Task: estimate the ωB97M-V//r²SCAN+rVV10 result for Mo(CO)6 adsorbed on methylated amorphous SiO2 (a model of SiOCH), with 2.8 Si-CH3 and 1.4 OH per nm² (1.45 nm² cell) (remark: not checked against measurements; one patch of a glass that a learned potential made; the slab may have a lower form).
Answer: energy of molecular adsorption, with negative values meaning bound -0.63 eV